Computed values

We ran r²SCAN+rVV10 on TiI4 adsorbed on the clean m-HfO2(-111) surface (associative (non-dissociative) adsorption at 0.76 nm⁻²) (remark: at best metastable, as a reacted form is lower in r2SCAN+rVV10) and found that its shortest bond from adsorbate I to surface Hf is 3.14 angstrom, its shortest bond from adsorbate Ti to surface O is 1.74 angstrom and its largest I-Ti bond length change, adsorbed minus free molecule is 0.376 angstrom.